Computed values

PBEsol run on SrAu2Zn2 (space group Cmme), silver-for-zinc substitution (4-fold site), site fraction 1/12 finished: density of states within about 0.4 eV of the Fermi level = 0.415 states/eV per atom
LDA run on NbMo3C2N2 (space group P-6m2), neutral niobium-on-molybdenum antisite defect (next to 3 C and 3 N), cell size N_atoms = 32 finished: density of states within about 0.4 eV of the Fermi level = 0.275 states/eV per atom